First-principles data

Q: What does HSE06+D3 give for tetragonal Cu2ZnTiTe4 (space group I-42m)?
A: The theoretical E_gap is 1.1 eV.

Q: What does DFT (r2SCAN) give for tetragonal Mn2Co (space group I4/mmm)?
A: The density ρ is 7.44 g/cm³, the energy above the convex hull of competing phases is -81 meV per atom, the energy of cohesion is 3.94 eV/atom and the DOS at the Fermi level is 0.15 per eV per atom.

Task: estimate the DFT (PBEsol) result for tetragonal Au4Be3 (space group I4/mmm).
Answer: line resistivity at 8 nm linewidth and 300 K (square cross-section) 18.6 μΩ cm

Q: What does DFT (r2SCAN) give for CuGe2P3 (space group Imm2)?
A: The volume is 19 Å^3/atom.

Task: estimate the r²SCAN+rVV10 result for tetragonal AgBS2 (space group I-42d).
Answer: incompressibility 102 GPa

Q: What does r²SCAN+rVV10 give for orthorhombic BiIn2S4 (space group Imma)?
A: The net magnetic moment μ is 0.0 μ_B/atom.

Q: What does DFT (r2SCAN) give for tetragonal Ag3VO4 (space group I-42m)?
A: The net magnetic moment μ is 0.0 μ_B/atom.

Q: What does DFT (r2SCAN) give for D011 NiAl3?
A: The ΔHf is -0.4 eV/atom.
As measured, it has a formation enthalpy of -36 kcal/mol, or -0.39 eV/atom (orthorhombic, 298 K).

Q: What does hybrid DFT (HSE06) give for monoclinic SiTe2O8 (space group P2)?
A: The maximum directional lattice thermal conductivity κ_lat at T = 300 K (BTE with HSE06 force constants) is 16.65 W m-1 K-1.

Q: What does r²SCAN+DMFT at 600 K with a fixed double counting give for orthorhombic FeNiB2 (space group Pmc21) (double counting: fixed, bands: r2scan, kelvin: 600)?
A: The relative change in resistivity for a tenfold reduction in the assumed scattering rate is 24 % and the paramagnetic DMFT electronic thermal conductivity at 600 K is 8.2 W m-1 K-1.

Task: estimate the DFT (r2SCAN) result for tetragonal Hf4SnGe3Te4 (space group P-42m).
Answer: ΔHf -0.7 eV/atom

Q: What does DFT (r2SCAN) give for hexagonal HfN (space group P63/mmc) (spin-unpolarized)?
A: The theoretical E_gap is 0.0 eV.
Experimentally, HfN (Fm-3m) has a band gap of 0 eV (a metal, no gap).